{"compound": "Al(CH₃CH(CH₂)CH₃)3* → Al(CH₃CH(CH₂)CH₃)2* + CH₃CH(CH₂)CH₃* at the Al-terminated NiAl (100) surface", "method": "rev-vdW-DF2", "remark": "this method puts whole depositions too far uphill", "reaction energy (each species adsorbed separately) [eV]": -0.98}
{"compound": "MoO₂Br₂* + SiH₃* → MoO₂Br* + SiH₃Br* on Mo₅Si₃(110) (Si termination)", "method": "rev-vdW-DF2", "remark": "this method puts whole depositions too far uphill", "reaction energy (each species adsorbed separately) [eV]": 0.24}
{"compound": "surface reaction cyclo[C(CH₂CH₃)(SiI₃)CHCHCHCH]* → (EtCp)* + SiI₃* over Ni/Si-terminated NiSi(010), axis setting b < a < c", "method": "optB88-vdW//rev-vdW-DF2", "remark": "not checked against measurements; an adsorbate has partly split", "reaction energy (each species adsorbed separately) [eV]": -1.59}
{"compound": "elementary step *Hf(NH₂)F₃ → *Hf(HF)(NH)F₂ on the Hf/N-terminated (100) surface of HfN", "method": "optB88-vdW//rev-vdW-DF2", "remark": "this method puts whole depositions too far uphill", "reaction energy (each species adsorbed separately) [eV]": 2.72}
{"compound": "W(CH₃)Br₄* dissociation into WBr₄* and CH₃* on W(110)", "method": "RPBE//rev-vdW-DF2", "remark": "this method puts whole depositions too far uphill", "reaction energy (each species adsorbed separately) [eV]": -0.71}
{"compound": "unpassivated Nb(110) surface", "system": "reaction SiH2Cl2 → SiH2Cl* + Cl* (dissociative adsorption), cell cross-section 1.23 nm² parallel to the surface", "method": "rev-vdW-DF2//r²SCAN+rVV10", "remark": "not checked against measurements; other bonds change too", "reaction energy (from the separated reactants to the product) [eV]": -5.22}
{"compound": "La₂Si₂O₇ (amorphous)", "system": "reaction La-O + H2 → La-H + H-O of one molecule with one La-O bond, one typical site with d(La–O) = 2.43 Å, CN(attacked La) = 8 O, CN(leaving O) = 1 Si + 2 La, angles at O = 108° and 157° to this bond", "method": "r²SCAN+rVV10", "remark": "this method missed its lab check on reaction energies; a learned potential made the glass; other bonds change too; the search is unsure in glasses with a metal; the attacked bond doesn't fully break", "reaction energy (from the free gas and the empty glass, negative if favourable) [eV]": 1.65}
{"compound": "low-density amorphous SiO₂", "system": "reaction Si-O + NH3 → Si-NH2 + H-O of one molecule with one Si-O bond, for one 1.63 Å Si–O bond chosen for its low-energy transition state, attacked Si coordinated by 4 O, leaving O by 2 Si, Si–O–Si angle 125°", "method": "r²SCAN on r²SCAN+rVV10 geometries", "remark": "the same calculation in r2SCAN+rVV10 missed its lab check on reaction energies; the glass is a bond-switching model", "reaction energy (from the free gas and the empty glass, negative if favourable) [eV]": 0.39}
{"compound": "AlCl₃I* → AlCl₃* + I* step on a θ-CuAl₂(101) slab with mixed Al/Cu termination", "method": "RPBE//rev-vdW-DF2", "remark": "this method puts whole depositions too far uphill", "reaction energy (each species adsorbed separately) [eV]": -0.89}
{"compound": "LaF₃ (0001) surface", "system": "ligand transfer F* + AlCl2(CH3) → Cl* + AlFCl(CH3), which hands Cl to a top La atom (originally bonded to 9 F), simulation cell with a 1.33 nm² cross-section parallel to the surface", "method": "RPBE//r²SCAN+rVV10", "remark": "not checked against measurements; other bonds change too", "reaction energy (from the separated reactants to the separated products) [eV]": -0.12, "reaction energy (from the separated reactants to the adsorbed products, before desorption) [eV]": -1.49, "desorption energy of the gaseous product [eV]": 1.37}
{"compound": "the reaction TiCpCl3* + Si* → TiCpCl2* + SiCl* on Si/Ti-terminated Ti5Si3(0001)", "method": "optB88-vdW//rev-vdW-DF2", "remark": "this method puts whole depositions too far uphill; the program warned about an electronic state; an adsorbate's ring lies on the surface, and has nearly left its metal", "reaction energy (each species adsorbed separately) [eV]": -0.94}
{"compound": "the reaction CH2OH* → CHOH* + H* on Ir(100)", "method": "r²SCAN+rVV10//rev-vdW-DF2", "remark": "not checked against measurements", "reaction energy (each species adsorbed separately) [eV]": -0.64}